First-principles data

| Compound | Space group | Method | Remark | Result | measured |
|---|---|---|---|---|---|
| FeVO3 | P2_1/c, monoclinic | r2SCAN+U | - | maximum atomic magnetic moment μ_max 3.88 μ_B; μ_0M 0.71 T; FM stabilisation energy against the most favourable competing order -155 meV per magnetic atom | FeVO3 (phase not stated): saturation moment per atom 0.03 μB (4.2 K, at 11 kG, weak net moment, vibrating coil magnetometer) |
| MgFe2(CO3)4 | P-1, triclinic | r2SCAN+U | - | maximum atomic magnetic moment μ_max 4.02 μ_B; μ_0M 0.00 T; FM stabilisation energy against the most favourable competing order -7 meV per magnetic atom | - |
| Y2Mn2Te5 | Cm, monoclinic | r2SCAN+rVV10 | - | maximum atomic magnetic moment μ_max 4.34 μ_B; μ_0M 0.00 T; FM stabilisation energy against the most favourable competing order -170 meV per magnetic atom | - |
| Mn6GaGe | P4/mmm | revTPSS | - | maximum atomic magnetic moment μ_max 2.84 μ_B; μ_0M 0.32 T; abs(P(E_F)) 64 %; FM stabilisation energy against the most favourable competing order -86 meV per magnetic atom | - |
| In2RuO6 | P321 | DFT-r2SCAN | - | maximum atomic magnetic moment μ_max 1.15 μ_B; μ_0M 0.21 T; abs(P(E_F)) 100 %; FM stabilisation energy against the most favourable competing order 29 meV per magnetic atom | - |
| NiW2O7 | C2/c, monoclinic | r2SCAN+U+rVV10 | the magnetic order is undecided | maximum atomic magnetic moment μ_max 1.71 μ_B; μ_0M 0.21 T; FM stabilisation energy against the most favourable competing order 0.0 meV per magnetic atom | - |
| BaCaRe2O6 | P4_2/nmc, tetragonal | DFT-HSE06 | - | maximum atomic magnetic moment μ_max 1.32 μ_B; μ_0M 0.00 T; FM stabilisation energy against the most favourable competing order -407 meV per magnetic atom | - |
| ScNbO3 | R-3, rhombohedral | DFT-r2SCAN | the magnetic order is undecided | maximum atomic magnetic moment μ_max 0.12 μ_B; μ_0M 0.06 T | - |